Within PBEsol + Boltzmann transport with a constant relaxation time, SrHgSn [P63mc] (r2SCAN structure) (remark: the same calculation in r2SCAN missed its lab check on Hall coefficients for a constant mean free path) is found to have a normal Hall coefficient at 295 K (low field along a, negative for n-type conduction) of -21.5 ×10⁻¹⁰ m³/C, an ordinary weak-field Hall coefficient at 295 K with the field along the c axis (negative for electron-like carriers) of -73.1 ×10⁻¹⁰ m³/C and a 295 K ordinary Hall coeff. (low field, avg. over directions, − for electrons, + for holes) of -38.7 ×10⁻¹⁰ m³/C.
Within transition-state theory on r2SCAN+rVV10, the reaction Si-H* + InMe3 → Si-InMe2* + CH4 (ligand exchange on a hydrogen-ended surface) on Si(111), with one H on each top Si atom (1.15 nm² cell) (remark: not checked against measurements) is found to have a log10(k$_{f}$/s⁻¹) at 300 °C starting from the adsorbed pre-reaction complex of 2.2 and a log10(k$_{f}$/s⁻¹) at 400 °C starting from the adsorbed pre-reaction complex of 3.5.
A La atom occupying an In lattice site (La$_\text{In}$) in ordered In$_{0.125}$Al$_{0.875}$N [Cm] (alloy with ordered site occupancies) was studied in DFT (r2SCAN), where its Bader charge of the La atom in charge state 0 equals 1.78 e.
S on O's site in monoclinic HfO2 [P21/c] (in its lowest form at each charge) was studied in DD-r2SCAN (remark: not checked against measurements), where its Ω$_{rel}$ for q = -1 with E$_{F}$ at the valence-band maximum equals 7.3 Å^3 and its relaxation volume for q = -1, E$_{F}$ at the CBM equals 6.0 Å^3.
Within r2SCAN+rVV10//rev-vdW-DF2, CH$_{3}$CH* dissociation to CH$_{3}$C* + H* over Si-terminated TiSi(210) (lattice constants b < c < a) (remark: not checked against measurements) is found to have a ΔE$_{r}$ (each adsorbed species calculated separately) of 0.39 eV.
Within rev-vdW-DF2, CH3CH2CH2CH3 adsorbed on Ni(111) is found to have a carbon–carbon bond length in the adsorbate of 1.52 Å.
Within rev-vdW-DF2, BHF adsorbed on Ir(211) (remark: some starts fell apart, so it may be short-lived) is found to have a shortest B–Ir bond length between adsorbate and surface of 2.22 Å, a d(B–H) in the adsorbate of 1.22 Å and a d(B–F) in the adsorbate of 1.35 Å.
The reaction O-H* + MoCl5 → O-MoCl4* + HCl at a full inhibitor layer of iodoethane (bound by EtI + H* → C2H5* + HI; 4.5 per nm²) on amorphous Al$_{2}$O$_{3}$ film surface with an areal OH density of 7.2/nm² (surface cell area 1.11 nm², p = 10 Pa) was studied in transition-state theory on r2SCAN+rVV10 (remark: not checked against measurements; from a constrained structure, not a true saddle; one patch of a glass that a learned potential made; the slab has a lower form; with estimated vibrations), where its log₁₀ of the net reaction rate per surface site (s⁻¹) at 250 °C, side reactions ignored equals -5.9, its log₁₀ of the net reaction rate per surface site (s⁻¹) at 400 °C, side reactions ignored equals -5.1 and its log₁₀ of the net reaction rate per surface site (s⁻¹) at 550 °C, side reactions ignored equals -4.6.